Computed values

Within r2SCAN+rVV10, a (0001) slab of CoGaS3 (P321) (nonmagnetic calculation) is found to have an ionization potential of 4.01 eV.

Within r2SCAN, a (001) slab of Bi4B6O15 (C2/c) is found to have an ionization potential of 7.00 eV.